Relaxed structures from a DFT study of a Si dangling bond (backed by two Si and one Ge, a centre of the Pb family) near the interface of SiO2 on Si0.5Ge0.5(001) strained to Si

They can include metastable forms and reference structures, such as a clean host or a free molecule. Learned potentials proposed many of the starting structures, and made any amorphous part.

A reaction's end (Ge44H8O69Si89), relaxed in r2SCAN:
210
Lattice="10.8886 0 0 0 10.8886 0 0.5626 0.159 30.5215" pbc="T T T"
O 2.863 8.157 0.131
O 8.378 2.667 0.248
Si 4.403 4.145 0.628
Si 1.691 7.082 0.583
Si 3.934 9.318 0.622
Si 1.319 1.241 0.707
Si 9.139 9.104 0.738
Si 7.283 1.543 0.762
Si 9.448 3.782 0.835
Si 7.501 7.349 0.75
Si 2.799 5.391 1.861
Ge 5.62 8.226 1.936
Ge 5.722 2.799 2.049
Si 8.312 5.496 1.989
Ge 0.138 8.23 1.958
Si 2.811 10.876 2
Si 8.278 10.819 2.112
Ge 0.103 2.631 2.174
Ge 4.204 6.762 3.299
Ge 4.217 1.388 3.356
Si 1.532 4.082 3.39
Ge 9.711 6.791 3.423
Si 1.488 9.552 3.425
Si 7.022 4.161 3.47
Si 6.877 9.551 3.479
Ge 9.617 1.263 3.555
Si 2.874 8.173 4.735
Si 2.886 2.765 4.785
Ge 0.169 5.395 4.846
Ge 5.554 5.434 4.827
Si 8.304 8.191 4.79
Si 8.319 2.763 4.851
Ge 0.143 10.807 4.925
Ge 5.53 10.896 4.866
Ge 1.545 1.382 6.22
Ge 6.96 1.394 6.243
Si 4.192 4.084 6.233
Ge 1.567 6.816 6.208
Ge 6.971 6.824 6.219
Si 4.151 9.508 6.212
Si 9.661 4.066 6.253
Si 9.608 9.484 6.269
Si 2.866 5.422 7.637
Si 8.296 5.406 7.614
Ge 0.147 8.168 7.636
Ge 5.572 8.213 7.629
Si 2.835 10.851 7.62
Si 8.286 10.866 7.64
Ge 0.155 2.742 7.662
Ge 5.582 2.772 7.653
Ge 4.178 1.353 9.007
Si 1.543 4.082 9.048
Ge 9.646 6.763 9.024
Si 1.505 9.529 9.043
Si 6.944 9.549 9.048
Ge 9.629 1.349 9.063
Si 6.98 4.096 9.056
Ge 4.2 6.809 9.057
Si 2.882 2.739 10.433
Ge 11.029 5.383 10.45
Si 2.85 8.213 10.447
Si 8.296 8.168 10.384
Ge 5.547 10.892 10.445
Si 8.299 2.755 10.47
Ge 5.598 5.418 10.469
Ge 11.017 10.842 10.475
Ge 1.559 1.357 11.848
Ge 1.532 6.786 11.839
Si 9.585 9.479 11.811
Ge 6.905 1.405 11.874
Si 4.212 4.063 11.854
Si 9.659 4.067 11.881
Ge 7.004 6.818 11.862
Si 4.166 9.573 11.856
Si 2.903 5.409 13.235
Ge 10.948 8.12 13.206
Ge 5.586 8.247 13.197
Si 8.207 10.8 13.169
Ge 11.068 2.727 13.259
Si 8.336 5.419 13.281
Si 2.86 10.891 13.322
Ge 5.544 2.793 13.372
Ge 9.605 1.236 14.487
Si 1.587 4.086 14.644
Ge 4.275 6.827 14.601
Si 1.456 9.441 14.55
Si 7.009 4.149 14.73
Si 6.902 9.544 14.68
Ge 4.157 1.398 14.836
Ge 9.634 6.782 14.76
Si 8.358 2.646 15.932
Si 2.8 8.131 15.928
Si 10.936 10.721 15.86
Ge 11.115 5.379 16.09
Ge 5.822 5.713 16.122
Si 8.261 8.241 16.085
Si 3.011 3.017 16.22
Ge 5.593 10.882 16.195
O 1.068 0.911 16.558
Si 10.036 3.608 17.228
Si 3.947 9.555 17.337
Si 7.314 1.17 17.412
Si 4.242 4.611 17.37
Si 1.825 6.573 17.383
Si 9.439 9.757 17.372
Si 0.766 2.017 17.706
O 2.239 2.713 17.695
Ge 6.941 7.196 17.789
O 3.071 5.642 17.911
O 8.409 10.934 17.91
H 2.954 10.45 17.985
H 9.589 4.006 18.574
O 6.854 2.048 18.708
O 5.035 4.017 18.664
O 1.117 7.224 18.697
O 9.997 8.971 18.704
H 3.876 1.662 18.856
Si 5.311 8.555 18.901
H 4.427 1.179 18.965
O 11.222 1.2 19.035
Si 6.336 3.412 19.406
Si 10.65 7.676 19.443
O 7.549 4.495 19.482
O 9.611 6.418 19.463
Si 8.027 6.048 19.673
O 5.865 9.867 19.748
O 4.752 7.513 20.048
Si 10.948 1.22 20.625
O 5.866 3.049 20.893
O 11.068 8.131 20.937
O 9.36 1.155 20.993
O 0.696 2.589 21.167
O 0.741 10.765 21.241
O 7.785 6.375 21.261
Si 5.651 10.373 21.281
O 4.666 0.747 21.448
O 3.284 2.951 21.532
Si 4.577 7.628 21.659
Si 4.739 2.327 21.79
O 7.084 10.834 21.834
O 1.606 4.949 21.906
Si 10.98 9.43 21.898
O 3.048 7.251 22.017
Si 8.626 0.238 22.123
Si 1.802 3.33 22.072
O 4.983 9.138 22.098
O 9.407 9.711 22.183
O 5.526 6.6 22.458
Si 7.045 6.11 22.686
Si 2.337 6.051 22.837
O 7.063 4.548 23.139
O 5.235 2.57 23.313
O 0.846 9.143 23.29
O 8.736 0.987 23.543
O 1.533 2.81 23.576
O 3.482 5.225 23.628
O 1.341 6.662 23.946
O 7.688 6.984 23.891
Si 6.256 3.531 24.124
H 2.005 3.206 24.316
Si 0.68 8.043 24.46
O 10.022 7.753 24.73
Si 8.114 1.22 25.008
O 7.241 2.583 24.984
O 5.404 4.429 25.17
Si 3.952 5.128 25.16
Si 8.593 7.229 25.209
O 7.21 10.814 25.427
O 2.808 4.188 25.831
O 4.038 6.593 25.823
O 1.358 8.577 25.808
O 9.358 1.433 26.018
O 8.745 5.823 26.017
O 7.982 8.377 26.186
O 5.459 8.837 26.201
H 2.804 10.593 26.321
Si 6.902 9.563 26.422
O 0.793 2.685 26.657
Si 4.56 7.676 26.91
Si 2.147 9.432 26.931
Si 10.188 2.238 27.14
Si 2.068 3.56 27.122
O 9.389 3.615 27.479
Si 8.993 5.193 27.49
O 3.276 8.425 27.558
O 3.14 2.61 27.866
O 5.301 4.164 27.918
O 6.934 10.176 27.927
O 5.43 6.845 28.008
O 1.649 4.781 28.084
O 1.105 9.957 28.056
O 5.413 1.461 28.244
O 10.206 6.038 28.189
O 7.622 5.355 28.328
O 10.376 1.197 28.376
Si 4.598 2.827 28.526
Si 6.038 5.458 28.59
Si 6.177 0.238 28.996
Si 0.602 5.537 29.051
Si 11.035 10.77 29.074
O 9.919 9.756 29.684
O 1.418 6.731 29.775
H 7.76 7.278 29.842
O 5.107 10.223 29.815
O 7.261 0.919 29.975
O 4.46 3.124 30.113
O 10.927 4.471 30.117
H 2.453 2.306 30.235
O 5.763 5.393 30.195
O 0.97 0.331 30.386

A reaction's end (Ge44H8O69Si89), relaxed in r2SCAN:
210
Lattice="10.8886 0 0 0 10.8886 0 0.5626 0.159 30.5215" pbc="T T T"
O 2.865 8.153 0.134
O 8.379 2.662 0.251
Si 4.396 4.14 0.631
Si 1.692 7.078 0.586
Si 3.936 9.314 0.624
Si 1.317 1.234 0.706
Si 9.139 9.096 0.744
Si 7.283 1.536 0.76
Si 9.448 3.776 0.839
Si 7.501 7.343 0.757
Si 2.799 5.389 1.868
Ge 5.621 8.224 1.94
Ge 5.721 2.794 2.046
Si 8.313 5.49 1.993
Ge 0.139 8.226 1.962
Si 2.812 10.872 2.001
Si 8.28 10.815 2.114
Ge 0.107 2.628 2.175
Ge 4.206 6.759 3.304
Ge 4.219 1.383 3.357
Si 1.534 4.078 3.395
Ge 9.713 6.786 3.426
Si 1.491 9.548 3.428
Si 7.022 4.155 3.47
Si 6.88 9.548 3.481
Ge 9.621 1.259 3.557
Si 2.878 8.171 4.74
Si 2.89 2.761 4.787
Ge 5.558 5.43 4.829
Si 8.308 8.188 4.792
Si 8.323 2.76 4.853
Ge 0.173 5.393 4.85
Ge 0.147 10.805 4.927
Ge 5.534 10.894 4.868
Ge 1.551 1.379 6.223
Ge 6.965 1.391 6.245
Si 4.196 4.081 6.235
Ge 1.571 6.814 6.212
Ge 6.976 6.821 6.221
Si 4.157 9.507 6.215
Si 9.666 4.063 6.256
Si 9.613 9.481 6.271
Si 2.872 5.42 7.64
Si 8.303 5.405 7.617
Ge 0.152 8.167 7.64
Ge 5.58 8.211 7.631
Si 2.843 10.851 7.624
Si 8.292 10.864 7.642
Ge 0.163 2.741 7.664
Ge 5.588 2.771 7.655
Ge 4.184 1.355 9.013
Ge 9.652 6.764 9.029
Si 1.515 9.527 9.044
Ge 9.637 1.347 9.063
Si 1.55 4.081 9.053
Si 6.988 4.094 9.057
Ge 4.208 6.807 9.057
Si 6.952 9.547 9.051
Si 2.892 2.744 10.444
Si 2.858 8.208 10.449
Si 8.304 8.169 10.392
Ge 5.556 10.891 10.447
Si 8.309 2.755 10.47
Ge 5.607 5.418 10.47
Ge 11.037 5.383 10.453
Ge 11.031 10.844 10.473
Ge 1.544 6.781 11.845
Si 9.604 9.48 11.811
Ge 1.566 1.36 11.853
Ge 6.917 1.404 11.873
Si 4.226 4.072 11.865
Si 9.666 4.067 11.883
Ge 7.01 6.816 11.866
Si 4.173 9.572 11.855
Ge 10.965 8.12 13.21
Ge 5.589 8.245 13.197
Si 8.23 10.806 13.164
Ge 11.075 2.731 13.264
Si 2.914 5.412 13.253
Si 8.345 5.418 13.285
Si 2.87 10.891 13.321
Ge 5.565 2.797 13.373
Ge 9.609 1.249 14.498
Ge 4.272 6.849 14.623
Si 1.464 9.447 14.556
Si 1.598 4.077 14.656
Si 7.023 4.152 14.743
Si 6.93 9.537 14.658
Ge 4.178 1.396 14.824
Ge 9.648 6.779 14.758
Si 10.938 10.723 15.859
Si 8.381 2.662 15.961
Si 2.81 8.169 15.965
Ge 11.135 5.389 16.094
Ge 5.819 5.712 16.124
Si 8.27 8.234 16.077
Si 3.026 2.993 16.224
Ge 5.64 10.884 16.158
O 1.077 0.891 16.576
Si 10.082 3.612 17.246
Si 4.003 9.608 17.338
Si 7.323 1.168 17.415
Si 4.235 4.603 17.362
Si 1.834 6.586 17.398
Si 9.441 9.753 17.363
Si 0.803 2.004 17.723
O 2.299 2.654 17.714
Ge 6.95 7.187 17.777
O 3.072 5.638 17.913
O 8.418 10.931 17.913
H 3.097 10.606 17.964
O 5.016 3.975 18.645
H 9.645 4.004 18.598
O 6.811 2.009 18.718
O 1.121 7.211 18.725
O 10.002 8.96 18.688
Si 5.348 8.564 18.897
O 11.221 1.203 19.05
Si 6.326 3.4 19.39
O 7.549 4.475 19.43
Si 10.641 7.672 19.447
O 9.605 6.413 19.468
Si 8.021 6.027 19.657
O 5.934 9.864 19.739
O 4.799 7.522 20.052
H 2.629 9.081 20.114
H 2.697 9.792 20.316
Si 10.911 1.262 20.633
O 5.855 3.09 20.889
O 11.039 8.155 20.939
O 9.319 1.208 20.986
O 0.663 2.637 21.157
O 7.763 6.328 21.247
Si 5.641 10.417 21.24
O 4.626 0.784 21.308
O 0.675 10.814 21.288
O 3.259 2.981 21.511
Si 4.712 2.344 21.746
Si 4.597 7.667 21.66
O 1.6 4.989 21.898
Si 10.915 9.455 21.895
O 7.03 10.941 21.85
O 3.068 7.273 22.009
Si 8.59 0.279 22.111
Si 1.782 3.368 22.058
O 4.978 9.191 22.078
O 9.33 9.726 22.124
O 5.542 6.661 22.49
Si 7.042 6.102 22.686
Si 2.346 6.082 22.828
O 7.015 4.54 23.139
O 5.208 2.536 23.279
O 0.763 9.172 23.295
O 8.756 0.978 23.55
O 1.512 2.841 23.559
O 3.48 5.24 23.62
O 1.358 6.704 23.937
O 7.738 6.955 23.876
Si 6.218 3.5 24.106
H 1.979 3.235 24.304
Si 0.676 8.068 24.467
O 10.039 7.735 24.798
Si 8.106 1.207 25.004
O 7.212 2.556 24.96
O 5.363 4.377 25.167
Si 3.934 5.118 25.155
Si 8.596 7.207 25.223
O 7.21 10.794 25.417
O 2.769 4.194 25.816
O 4.044 6.574 25.832
O 1.39 8.629 25.784
O 9.335 1.436 26.03
O 8.728 5.8 26.032
O 7.959 8.353 26.184
O 5.444 8.832 26.201
Si 6.892 9.551 26.418
H 2.842 10.614 26.382
O 0.78 2.676 26.664
Si 4.556 7.666 26.915
Si 2.163 9.443 26.946
Si 2.056 3.557 27.118
Si 10.176 2.229 27.151
O 9.383 3.606 27.502
Si 8.988 5.183 27.507
O 3.269 8.407 27.565
O 3.144 2.614 27.848
O 5.304 4.165 27.921
O 6.927 10.173 27.92
O 5.435 6.845 28.013
O 1.646 4.774 28.088
O 1.105 9.948 28.065
O 5.41 1.461 28.249
O 10.205 6.033 28.194
O 10.368 1.183 28.38
O 7.623 5.35 28.352
Si 4.595 2.828 28.523
Si 6.037 5.457 28.6
Si 6.176 0.234 28.995
Si 0.602 5.532 29.056
Si 11.031 10.759 29.081
O 9.916 9.742 29.687
O 1.42 6.726 29.778
H 7.761 7.274 29.848
O 5.107 10.218 29.816
O 7.263 0.913 29.972
O 4.447 3.128 30.11
O 10.927 4.468 30.122
H 2.446 2.289 30.222
O 5.754 5.394 30.203
O 0.958 0.322 30.397

A reaction's end (Ge44H8O69Si89), relaxed in r2SCAN:
210
Lattice="10.8886 0 0 0 10.8886 0 0.5626 0.159 30.5215" pbc="T T T"
O 2.865 8.153 0.133
O 8.38 2.662 0.25
Si 4.396 4.141 0.629
Si 1.693 7.079 0.585
Si 3.937 9.315 0.623
Si 1.318 1.235 0.705
Si 9.14 9.097 0.743
Si 7.284 1.537 0.759
Si 9.448 3.777 0.838
Si 7.501 7.344 0.756
Si 2.8 5.389 1.867
Ge 5.622 8.224 1.939
Ge 5.722 2.795 2.045
Si 8.313 5.491 1.993
Ge 0.14 8.226 1.961
Si 2.813 10.873 1.999
Si 8.28 10.816 2.113
Ge 0.107 2.628 2.174
Ge 4.206 6.759 3.303
Ge 4.219 1.384 3.356
Si 1.534 4.079 3.394
Ge 9.714 6.787 3.425
Si 1.491 9.549 3.427
Si 7.022 4.155 3.47
Si 6.88 9.549 3.481
Ge 9.621 1.259 3.556
Si 2.878 8.171 4.739
Si 2.89 2.762 4.787
Ge 0.173 5.393 4.849
Ge 5.558 5.431 4.829
Si 8.308 8.189 4.791
Si 8.323 2.76 4.852
Ge 0.147 10.805 4.927
Ge 5.534 10.895 4.867
Ge 1.551 1.38 6.222
Ge 6.965 1.391 6.245
Si 4.197 4.081 6.235
Ge 1.571 6.814 6.212
Ge 6.976 6.821 6.22
Si 4.158 9.507 6.215
Si 9.666 4.063 6.255
Si 9.614 9.482 6.27
Si 2.872 5.421 7.64
Si 8.303 5.406 7.617
Ge 0.152 8.167 7.639
Ge 5.58 8.212 7.63
Si 2.843 10.851 7.624
Si 8.292 10.864 7.641
Ge 0.163 2.741 7.663
Ge 5.587 2.771 7.655
Ge 4.183 1.355 9.013
Ge 9.652 6.764 9.029
Si 1.515 9.527 9.043
Ge 9.637 1.347 9.063
Si 1.55 4.081 9.053
Si 6.987 4.094 9.057
Ge 4.207 6.807 9.057
Si 6.952 9.548 9.051
Si 2.891 2.744 10.444
Si 2.858 8.208 10.449
Si 8.304 8.169 10.391
Ge 5.555 10.891 10.446
Si 8.309 2.755 10.469
Ge 5.607 5.418 10.469
Ge 11.036 5.383 10.453
Ge 11.031 10.844 10.473
Ge 1.544 6.78 11.845
Si 9.604 9.481 11.811
Ge 1.565 1.36 11.853
Ge 6.917 1.404 11.872
Si 4.225 4.072 11.865
Si 9.665 4.067 11.883
Ge 7.01 6.816 11.866
Si 4.172 9.572 11.855
Ge 10.964 8.119 13.209
Ge 5.589 8.245 13.197
Si 8.229 10.806 13.164
Ge 11.074 2.73 13.264
Si 2.913 5.412 13.253
Si 8.344 5.418 13.285
Si 2.869 10.891 13.321
Ge 5.565 2.797 13.372
Ge 9.607 1.249 14.499
Ge 4.272 6.849 14.623
Si 1.463 9.446 14.556
Si 1.597 4.077 14.656
Si 7.022 4.151 14.743
Si 6.929 9.537 14.658
Ge 4.178 1.396 14.823
Ge 9.647 6.779 14.759
Si 10.937 10.723 15.86
Si 8.38 2.662 15.962
Si 2.809 8.169 15.965
Ge 11.134 5.389 16.095
Ge 5.818 5.712 16.124
Si 8.269 8.234 16.077
Si 3.025 2.993 16.224
Ge 5.638 10.884 16.159
O 1.077 0.891 16.575
Si 10.081 3.612 17.247
Si 4.002 9.607 17.338
Si 7.322 1.168 17.416
Si 4.234 4.603 17.363
Si 1.833 6.586 17.399
Si 9.44 9.753 17.364
Si 0.803 2.003 17.722
O 2.299 2.653 17.715
Ge 6.95 7.186 17.778
O 3.071 5.638 17.914
O 8.417 10.931 17.913
H 3.094 10.602 17.965
O 5.016 3.975 18.646
H 9.645 4.003 18.599
O 6.81 2.009 18.719
O 1.12 7.212 18.725
O 10.001 8.96 18.69
Si 5.346 8.562 18.896
O 11.223 1.201 19.05
Si 6.325 3.4 19.391
O 7.548 4.475 19.433
Si 10.641 7.673 19.449
O 9.605 6.413 19.471
Si 8.021 6.027 19.658
O 5.933 9.861 19.739
O 4.796 7.52 20.05
H 2.63 9.084 20.105
H 2.701 9.792 20.318
Si 10.912 1.26 20.633
O 5.853 3.088 20.89
O 11.04 8.154 20.941
O 9.319 1.204 20.985
O 0.662 2.635 21.158
O 7.763 6.329 21.248
Si 5.642 10.413 21.241
O 4.628 0.78 21.31
O 0.678 10.813 21.289
O 3.257 2.975 21.514
Si 4.712 2.341 21.748
Si 4.594 7.664 21.658
O 1.601 4.986 21.893
Si 10.919 9.454 21.898
O 7.032 10.933 21.851
O 3.065 7.273 22.008
Si 8.591 0.277 22.112
Si 1.781 3.365 22.058
O 4.979 9.187 22.078
O 9.335 9.726 22.132
O 5.537 6.653 22.485
Si 7.038 6.1 22.686
Si 2.344 6.08 22.826
O 7.016 4.537 23.137
O 5.209 2.533 23.281
O 0.771 9.171 23.296
O 8.754 0.983 23.549
O 1.509 2.843 23.56
O 3.477 5.238 23.618
O 1.353 6.699 23.934
O 7.725 6.954 23.879
Si 6.219 3.499 24.106
H 1.976 3.238 24.304
Si 0.673 8.063 24.464
O 10.033 7.735 24.781
Si 8.107 1.209 25.004
O 7.212 2.557 24.962
O 5.362 4.378 25.164
Si 3.933 5.119 25.153
Si 8.594 7.207 25.22
O 7.212 10.795 25.416
O 2.769 4.197 25.816
O 4.045 6.577 25.826
O 1.379 8.616 25.79
O 9.337 1.437 26.028
O 8.731 5.802 26.029
O 7.963 8.354 26.184
O 5.447 8.833 26.199
Si 6.894 9.551 26.417
H 2.833 10.607 26.366
O 0.782 2.677 26.662
Si 4.557 7.667 26.912
Si 2.159 9.439 26.941
Si 10.177 2.23 27.149
Si 2.057 3.558 27.117
O 9.384 3.607 27.5
Si 8.989 5.184 27.505
O 3.27 8.408 27.561
O 3.145 2.615 27.846
O 5.306 4.164 27.919
O 6.928 10.173 27.92
O 5.435 6.845 28.009
O 1.647 4.774 28.088
O 1.106 9.948 28.064
O 5.411 1.46 28.248
O 10.206 6.034 28.193
O 7.624 5.352 28.349
O 10.37 1.183 28.378
Si 4.596 2.828 28.521
Si 6.037 5.457 28.597
Si 6.177 0.234 28.994
Si 0.602 5.533 29.055
Si 11.032 10.76 29.079
O 9.917 9.743 29.686
O 1.421 6.727 29.777
H 7.761 7.275 29.847
O 5.109 10.219 29.815
O 7.264 0.913 29.971
O 4.448 3.128 30.108
O 10.927 4.469 30.122
H 2.447 2.291 30.222
O 5.755 5.394 30.2
O 0.96 0.323 30.395

A reaction's end (Ge44H8O69Si89), relaxed in HSE06:
210
Lattice="10.8886 0 0 0 10.8886 0 0.5626 0.159 30.5215" pbc="T T T"
O 2.873 8.145 0.153
O 8.377 2.662 0.272
Si 4.402 4.149 0.635
Si 1.702 7.072 0.6
Si 3.941 9.306 0.641
Si 1.324 1.215 0.712
Si 7.284 1.534 0.771
Si 7.513 7.339 0.779
Si 9.148 9.098 0.755
Si 9.448 3.773 0.856
Si 2.811 5.392 1.881
Si 8.316 5.485 2.013
Ge 0.144 8.22 1.972
Ge 5.629 8.217 1.953
Si 2.807 10.855 2.016
Ge 5.718 2.79 2.052
Si 8.281 10.812 2.122
Ge 0.117 2.619 2.177
Ge 4.211 6.758 3.318
Ge 4.215 1.377 3.361
Si 1.542 4.074 3.398
Ge 9.717 6.783 3.438
Si 1.492 9.537 3.444
Si 7.02 4.15 3.479
Si 6.885 9.545 3.489
Ge 9.624 1.256 3.562
Si 2.892 2.758 4.793
Ge 5.559 5.426 4.838
Si 2.881 8.166 4.751
Si 8.31 8.187 4.797
Si 8.325 2.757 4.856
Ge 0.179 5.386 4.853
Ge 0.147 10.799 4.934
Ge 5.534 10.891 4.871
Ge 1.552 1.375 6.226
Ge 6.967 1.386 6.247
Si 4.195 4.076 6.241
Ge 1.575 6.806 6.219
Ge 6.979 6.818 6.225
Si 4.158 9.504 6.22
Si 9.666 4.06 6.257
Si 9.611 9.477 6.276
Si 2.874 5.414 7.646
Si 8.306 5.4 7.617
Ge 0.152 8.162 7.639
Ge 5.58 8.209 7.633
Si 2.844 10.846 7.626
Si 8.292 10.859 7.644
Ge 0.162 2.738 7.665
Ge 5.589 2.767 7.655
Ge 4.184 1.353 9.012
Ge 9.652 6.76 9.029
Si 1.516 9.522 9.042
Ge 9.636 1.344 9.064
Si 1.55 4.076 9.054
Si 6.99 4.09 9.055
Ge 4.207 6.805 9.059
Si 6.952 9.544 9.052
Si 2.891 2.741 10.44
Si 2.856 8.207 10.448
Si 8.303 8.166 10.388
Ge 5.556 10.888 10.445
Si 8.307 2.752 10.468
Ge 5.609 5.414 10.466
Ge 11.037 5.381 10.451
Ge 11.031 10.839 10.469
Ge 1.566 1.354 11.848
Ge 1.544 6.779 11.845
Si 9.603 9.477 11.805
Si 4.168 9.571 11.849
Ge 6.916 1.402 11.873
Si 4.224 4.068 11.857
Si 9.663 4.065 11.876
Ge 7.01 6.813 11.861
Si 2.916 5.408 13.245
Ge 10.962 8.12 13.206
Ge 5.583 8.242 13.187
Si 8.229 10.798 13.157
Ge 11.072 2.728 13.252
Si 8.343 5.414 13.276
Si 2.868 10.886 13.317
Ge 5.559 2.794 13.368
Ge 9.609 1.246 14.487
Si 1.596 4.072 14.64
Ge 4.268 6.846 14.616
Si 1.465 9.447 14.554
Si 6.923 9.534 14.646
Si 7.019 4.152 14.731
Ge 9.641 6.779 14.749
Ge 4.171 1.392 14.82
Si 8.375 2.659 15.94
Si 10.934 10.721 15.853
Si 2.809 8.166 15.96
Ge 11.134 5.387 16.07
Ge 5.817 5.713 16.114
Si 8.253 8.228 16.065
Ge 5.636 10.879 16.148
Si 3.013 2.991 16.213
O 1.063 0.876 16.595
Si 10.074 3.614 17.217
Si 4.227 4.599 17.345
Si 4.004 9.601 17.333
Si 9.427 9.748 17.34
Si 7.321 1.168 17.396
Si 1.829 6.58 17.385
Si 0.79 2.01 17.716
O 2.283 2.657 17.698
Ge 6.943 7.182 17.776
O 3.067 5.636 17.895
O 8.415 10.931 17.887
H 3.097 10.599 17.953
O 5.017 3.972 18.621
H 9.628 4.021 18.56
O 6.81 2.016 18.692
O 1.105 7.202 18.704
O 9.99 8.944 18.654
Si 5.344 8.564 18.9
O 11.201 1.246 19.059
Si 6.32 3.398 19.372
O 7.541 4.472 19.423
Si 10.632 7.671 19.427
O 9.598 6.413 19.468
Si 8.018 6.019 19.656
O 5.926 9.864 19.737
O 4.802 7.528 20.059
H 2.637 9.105 20.086
H 2.7 9.815 20.298
Si 10.903 1.283 20.641
O 5.839 3.085 20.865
O 11.033 8.173 20.909
O 9.316 1.229 21.006
O 0.659 2.648 21.178
O 7.764 6.311 21.246
Si 5.638 10.42 21.235
O 4.623 0.783 21.304
O 0.667 10.825 21.271
O 3.252 2.977 21.519
Si 4.707 2.342 21.736
Si 4.605 7.674 21.665
O 7.029 10.943 21.837
O 1.607 4.992 21.914
Si 10.908 9.465 21.87
O 3.081 7.272 22.012
Si 8.584 0.281 22.11
Si 1.782 3.373 22.072
O 4.978 9.199 22.078
O 9.325 9.732 22.099
O 5.561 6.682 22.496
Si 7.052 6.104 22.69
Si 2.35 6.093 22.835
O 7.002 4.547 23.148
O 5.213 2.533 23.262
O 0.75 9.18 23.27
O 8.744 0.953 23.56
O 1.516 2.847 23.571
O 3.477 5.255 23.634
O 1.356 6.726 23.929
O 7.767 6.946 23.873
Si 6.21 3.495 24.101
H 1.968 3.249 24.317
Si 0.678 8.092 24.454
O 10.05 7.76 24.812
O 7.207 2.551 24.946
Si 8.1 1.206 25.009
O 5.343 4.35 25.167
Si 3.93 5.114 25.165
Si 8.61 7.218 25.225
O 7.204 10.803 25.441
O 2.755 4.206 25.825
O 4.063 6.564 25.844
O 1.408 8.672 25.752
O 9.331 1.452 26.023
O 8.752 5.819 26.041
O 7.955 8.361 26.175
O 5.445 8.828 26.221
Si 6.888 9.553 26.431
H 2.861 10.63 26.414
O 0.783 2.672 26.676
Si 4.556 7.66 26.926
Si 2.166 9.452 26.943
Si 10.175 2.231 27.15
Si 2.054 3.557 27.127
O 9.39 3.612 27.5
Si 8.999 5.19 27.511
O 3.259 8.398 27.555
O 3.154 2.625 27.848
O 5.327 4.158 27.931
O 6.916 10.172 27.934
O 5.426 6.839 28.028
O 1.639 4.761 28.105
O 1.094 9.94 28.055
O 10.213 6.03 28.21
O 5.404 1.461 28.279
O 7.63 5.364 28.345
O 10.36 1.171 28.367
Si 4.599 2.835 28.533
Si 6.046 5.457 28.606
Si 6.174 0.233 29.013
Si 0.604 5.526 29.073
Si 11.029 10.755 29.074
O 9.925 9.741 29.7
O 1.433 6.708 29.798
O 5.114 10.219 29.842
H 7.779 7.259 29.873
O 7.264 0.911 29.985
O 4.434 3.152 30.112
O 10.919 4.474 30.143
H 2.494 2.262 30.247
O 5.773 5.39 30.208
O 0.966 0.328 30.377
